Simulation summary

Q: What does r²SCAN on r²SCAN+rVV10 geometries give for yttrium replacing hafnium paired with a vacancy of oxygen at the 180-degree domain wall on (010) in polar orthorhombic (Pca21) HfO2 (with the tetragonal pattern reversed and the polar layers in register, which is locally Pbca, charge +1, defect at (0, 0, 0) and (0.25, -0.25, -0.25) of the non-polar parent's cell, 3-fold O site, one defect per 53 Å² of wall) (remark: not checked against measurements; uncorrected for its images' field, which can attract the wall)?
A: The binding energy to the wall (positive if they attract) is 0.005 eV and the size of its energy difference between the two domains is 0.235 eV.

Q: What does r²SCAN give for HgTaS2 (R-3m) (remark: without dispersion, so weakly bound layers or chains may lie too far apart; the lattice has imaginary phonons at 295 K in one or more functionals)?
A: The lattice constant a (hexagonal axes) is 3.371 Å and the lattice constant c (hexagonal axes) is 27.452 Å.

Q: What does r²SCAN ΔSCF on r²SCAN+rVV10 geometries give for a surface O atom (bonded to H and Ga; accepting an H bond from O; 0.4 Å below the surface's top heavy atom) of InGaZnO4 (amorphous, 6.9 surface OH per nm²) (remark: its lab check passed, but had no case like this; one small patch, and a learned potential made the glass; the surface is metastable, as it has a lower form)?
A: The core-level O 1s binding energy (from the vacuum level, calibrated to one measured line) is 536.46 eV, the core-level O 1s binding-energy shift (relative to the substrate's own line) is 1.92 eV, the initial-state part of the O 1s shift (relative to the substrate's own line) is 0.33 eV and the final-state (screening) part of the O 1s shift (relative to the substrate's own line) is 1.59 eV.

Task: estimate the r²SCAN result for the bcc Mo(110) / D513 Pd2Al3(11-20) junction (listed from the bottom up, matched at 11:2 surface cells, strained by up to 0.6%, each crystal's close-packed rows turned from the last one's by 8°) (remark: this method missed its lab check; an idealized interface).
Answer: work of adhesion (between the lower Mo and the upper Pd2Al3) 3.26 J/m²

Q: What does PBEsol give for a random distribution of interstitial nitrogen in copper (Fm-3m) (2.9 per 100 lattice sites)?
A: The typical distance from N to the nearest N is 4.28 Å, the typical distance from N to the nearest Cu is 1.90 Å and the typical distance from Cu to the nearest Cu is 2.48 Å.

Task: estimate the CCSD(T)//ωB97X-D3(BJ) result for dissociative electron attachment to gas-phase SnH3(OH) yielding SnH2(OH)⁻ + H (remark: not checked against measurements).
Answer: thermochemical threshold energy at 0 K 1.07 eV

Task: estimate the harmonic transition-state theory on r²SCAN+rVV10//rev-vdW-DF2 result for scission of surface-bound CC(C)O into surface-bound CCO and a carbon adatom on Mo(321) (remark: the same calculation in rev-vdW-DF2 missed its lab check on barriers).
Answer: log10 of the forward rate constant in s⁻¹ (200 °C) 2.8, log10 of the forward rate constant in s⁻¹ (300 °C) 4.7, log10 of the forward rate constant in s⁻¹ (400 °C) 6.1 and log10 of the backward rate constant in s⁻¹ (300 °C, per site at unit coverages) 0.9

Task: estimate the rev-vdW-DF2 result for SiH2I2* on Si-terminated IrSi(011) (setting with b < a < c) (remark: this method missed its lab check on binding energies; some starts fell apart, so it may be short-lived).
Answer: harmonic free energy of adsorption at 10 Pa (200 °C) 0.52 eV, harmonic free energy of adsorption at 10 Pa (300 °C) 0.77 eV and harmonic free energy of adsorption at 10 Pa (400 °C) 1.02 eV

Q: What does r²SCAN+rVV10 give for a free-standing (001) film of 6 cation layers cut from polar orthorhombic (Pca21) HfO2 (polar axis c, with 3 H2O taken up on each face and 1 × (H⁺ taken off on the positive face and H⁺ added on the negative face) per 26 Å² cell) (remark: the same calculation in HSE06 missed its lab check; some molecules are loosely bound and turn easily; sensitive to the arrangement of H; the k-mesh can miss a band edge)?
A: The ionisation energy (from the bulk band edge, polarization's positive face) is 6.39 eV and the ionisation energy (from the bulk band edge, polarization's negative face) is 5.27 eV.

Task: estimate the ωB97M-V//r²SCAN+rVV10 result for the reaction O-Hf(C5H5)(NMe2)2* + H2O → O-Hf(C5H5)(NMe2)(OH)* + HNMe2 (co-reactant's ligand exchange; following O-H* + HfCp(NMe2)3 → O-Hf(C5H5)(NMe2)2* + HNMe2; the grafted Hf is bonded to one O and one OH of the surface) on hydroxylated hexagonal La2O3(0001) at a coverage of 10.0 OH per nm² (1.20 nm² cell) (remark: not checked against measurements; includes a rearrangement after desorption; other bonds change too).
Answer: desorption energy of the gaseous product -0.74 eV

Q: What does ωB97X-D3(BJ) give for gaseous Nb(NH2NH)F4?
A: The dipole moment is 6.75 D.

Task: estimate the PBEsol ΔSCF on r²SCAN+rVV10 geometries result for an O atom (bonded to Ru, and to Si of the surface; one of 2 alike) of intact adsorbed RuO4 on H–Si(111) (one Si–H bond per top-layer atom) (coverage 0.87 per nm²) (remark: its lab check passed, but had no case like this; at best metastable, as a reacted form is lower; a bond of the surface opens; less sure, as electrons probably drifted into a level that the hole pulls down).
Answer: core-level O 1s binding energy (from the vacuum level of the adsorbate-free surface, calibrated to one measured line) 535.76 eV

Q: What does r²SCAN give for an In atom (bonded to 5 O; 3.35 Å from the defect) at an O vacancy holding one H (charge -1; as H on metal; the missing O was bonded to 3 In; nearest metals In at 1.4 Å, In at 2.1 Å, In at 2.3 Å, Zn at 2.9 Å and Zn at 3.3 Å) in amorphous indium gallium zinc oxide with an atomic ratio of In:Ga:Zn = 4:2:3 (remark: not checked against measurements; a learned potential made the glass; it may ionize in a larger cell; metals trap two of the electrons, and in HSE06 such forms are almost never as stable as charge +1; without the cell's charged background, about 0.2 eV higher per unit of positive charge; with the core hole its sign may differ)?
A: The initial-state In 1s binding-energy shift (relative to its element's mean in the defect-free film) is 0.14 eV and the initial-state In 1s binding-energy shift (relative to the same atom without the defect) is -0.04 eV.

Q: What does LDA on rescaled PBEsol geometries give for the A-type step on the (111) surface of cobalt disilicide (fluorite structure, unreconstructed, terrace ending in a whole Si-Co-Si layer, one layer high, from the vicinal (223) surface with terraces 15.2 Å wide, third lowest-energy edge termination in PBEsol at midway chemical potentials, whose least coordinated atom is Co with 4 neighbours, with 1 fewer Si atom per period than the crystal and its terraces would have) (remark: such dipoles came out smaller than the few measured ones)?
A: The step dipole moment per period (positive if it lowers the work function) is 0.528 D.

Q: What does PBEsol ΔSCF on r²SCAN+rVV10 geometries give for a C atom (in a molecule with no bond to the surface; bonded to 2 C and S) of intact adsorbed PhSH on Al2O3 (amorphous, 7.2 surface OH per nm²) (coverage 0.90 per nm²) (remark: its lab check passed, but had no case like this; one small patch, and a learned potential made the glass; the surface is metastable, as it has a lower form)?
A: The core-level C 1s binding energy (from the vacuum level of the adsorbate-free surface, calibrated to one measured line) is 291.03 eV.

Task: estimate the RPBE on rescaled rev-vdW-DF2 geometries result for a subsurface H interstitial in RhAl(110) (Al/Rh termination) (1.3 H atoms/nm², most stable site up to 2.15 Å deep) (remark: the same calculation in rev-vdW-DF2 missed its lab check on pure metals).
Answer: absorption energy (H taken from gaseous ½ H2, negative if exothermic) 0.86 eV and energy relative to H on the surface 1.17 eV

Task: estimate the PBEsol result for W6 cluster on freestanding monolayer MoS2 with one in 16 top S atoms missing (lowest form found, unreacted with the surface) (remark: the same calculation in r2SCAN+rVV10 missed its lab check).
Answer: energy per atom relative to the bulk metal 2.67 eV and binding energy per atom against free atoms (positive if bound) 6.47 eV

Task: estimate the harmonic transition-state theory on optB88-vdW//rev-vdW-DF2 result for the reaction CO* → C* + O* on Sc/Si-terminated ScSi(010) (axes c < a < b) (remark: the same calculation in rev-vdW-DF2 missed its lab check on barriers; the program warned about an electronic state).
Answer: log10 of the forward rate constant in s⁻¹ (200 °C) 7.0, log10 of the forward rate constant in s⁻¹ (300 °C) 7.9, log10 of the forward rate constant in s⁻¹ (400 °C) 8.6, log10 of the backward rate constant in s⁻¹ (300 °C, per site at unit coverages) 3.9 and log10 of the reaction probability per collision from the gas (300 °C) 0.0

Q: What does HSE06+rVV10 on r²SCAN+rVV10 geometries give for one Pb atom on free-standing monolayer h-BN with a single B vacancy whose 3 rim atoms are replaced by O (remark: not checked against measurements; assumes that the spin changes freely)?
A: The barrier to pass through the sheet from where it lands is 6.17 eV.

Q: What does binary-encounter-Bethe (BEB) theory on Hartree-Fock orbitals with an ωB97M-V threshold give for gaseous ZrCl4(SMe2) (name: tetrachloro(dimethyl sulfide)zirconium) (remark: not checked against measurements; Hartree-Fock's electronic state may differ from DFT's)?
A: The total electron-impact ionization cross section at 10 eV is 0.000541 Å², the total electron-impact ionization cross section at 12 eV is 0.320 Å², the total electron-impact ionization cross section at 15 eV is 2.61 Å², the total electron-impact ionization cross section at 20 eV is 8.52 Å², the total electron-impact ionization cross section at 30 eV is 16.5 Å² and the total electron-impact ionization cross section at 50 eV is 23.0 Å².

Task: estimate the rev-vdW-DF2 on r²SCAN+rVV10 geometries result for one He atom in ZrSiO4 glass (remark: the same calculation in r2SCAN+rVV10 missed its lab check on average over such films; a learned potential made the glass).
Answer: barrier to permeation (highest point of the easiest path through the glass, relative to the free gas, median over 5 cells) 0.77 eV and barrier to diffusion (highest point of the easiest path through the glass, relative to the lowest site, median over 5 cells) 0.75 eV

Task: estimate the optB88-vdW//rev-vdW-DF2 result for Ru(cymene)(tmm) adsorbed on Ru(0001) (cymene: p-cymene, tmm: trimethylenemethane) (remark: the same calculation in rev-vdW-DF2 missed its lab check).
Answer: adsorption energy (negative if bound) -1.74 eV and formation energy (against Ru(s), CH4(g) and H2(g)) 12.58 eV

Q: What does rev-vdW-DF2//r²SCAN+rVV10 give for the reaction WCl5 → WCl5* (in which the surface's Si-N bond parts) on amorphous Si3N4 with surface densities of 4.3 NH2 and 4.3 NH per nm² (1.16 nm² cell) (remark: not checked against measurements; its edge-sharing tetrahedra may be unusually reactive; one patch of a glass that a learned potential made; the slab has a lower form)?
A: The reaction energy (from the separated reactants to the adsorbed products) is -1.47 eV.

Task: estimate the PBEsol on r²SCAN+rVV10 geometries result for Ruddlesden-Popper-type Ca2ZrO4 ((001) film at +2% biaxial strain, space group Pbca, the ideal Ruddlesden-Popper cell's axes a ≤ b) (remark: not checked against measurements).
Answer: mean Born effective charge of Ca along a 2.31 e, mean Born effective charge of Ca along b 2.31 e, mean Born effective charge of Ca along c 2.51 e, mean Born effective charge of Zr along a 5.66 e, mean Born effective charge of Zr along b 5.66 e and mean Born effective charge of Zr along c 4.86 e

Q: What does RPBE//rev-vdW-DF2 give for the reaction CCCCC* → CCC* + C2* on Si-terminated NiSi2(111) (remark: the surface itself rearranges)?
A: The activation barrier from the adsorbed reactant is 1.13 eV.

Task: estimate the CCSD(T)//PBE0-D3(BJ) result for the gas-phase reaction [BaCl2]2 → 2 BaCl2 (remark: not checked against measurements).
Answer: dissociation enthalpy at 298 K 234.9 kJ/mol

Task: estimate the B3LYP-D4/C-PCM with no outer waters result for Fe(H2O)6²⁺ (aq) (octahedral, quintet).
Answer: O-H bond length of the most positive H 0.971 Å, zero-point energy 380.4 kJ/mol and coordination number of Fe 6

Task: estimate the dielectric-dependent r²SCAN hybrid on r²SCAN geometries result for the vacancy-type Frank partial dislocation in boron arsenide (F-43m) (Burgers vector 1/3⟨111⟩, line along ⟨110⟩, fault plane (111), core structure: 5/7 ring, with every atom fourfold, dipole array with cores 14 Å apart) (remark: the same calculation in HSE06 missed its lab check; the cell has little or no gap, so it may not be converged; an electronic state is unsure).
Answer: highest filled level above the bulk valence band (over both cores, with a bulk gap of 1.9 eV) 0.18 eV and lowest empty level above the bulk valence band (over both cores, with a bulk gap of 1.9 eV) 0.65 eV

Q: What does r²SCAN+rVV10 on rescaled rev-vdW-DF2 geometries give for Ag_Al in the surface plane of γ-TiAl(110) (Al termination) (indices of the four-atom cell) (remark: the same calculation in rev-vdW-DF2 missed its lab check on pure metals; the slab may have a lower magnetic state)?
A: The substitution energy (Ag taken from solid Ag, Al returned to solid Al) is 0.57 eV and the segregation energy (from the like site 5.5 Å deep, negative if this site is favored) is -0.52 eV.

Task: estimate the HSE06 (partly with r²SCAN force constants) + T-matrix and Boltzmann transport result for In substituting for Zr in monoclinic zirconia (P21/c) (charge -1, no free-carrier scattering, averaged over directions) (remark: the same calculation in r2SCAN missed its lab check on dopants that give free carriers; the defect's scattering is probably a little low; the host's anharmonic force constants fit less well than usual).
Answer: threshold defect concentration (lowering the lattice thermal conductivity at 300 K by 10%) 1.6e+20 cm⁻³

Task: estimate the r²SCAN with semicore states result for an In atom (bonded to 7 O at 2.19 to 2.42 Å) in In2O3 in the amorphous phase (defect-free, quenched sample 4) (remark: such values missed their lab check, which had only other elements; a learned potential made the glass; the sign means little, as η is near 1).
Answer: quadrupole coupling C_Q of ¹¹⁵In 169 MHz

Q: What does r²SCAN+rVV10//rev-vdW-DF2 give for CH2NH2* → CH2NH* + H* on the Si-terminated Mo3Si(110) surface (remark: the same calculation in rev-vdW-DF2 missed its lab check)?
A: The activation barrier from the adsorbed reactant is 1.39 eV.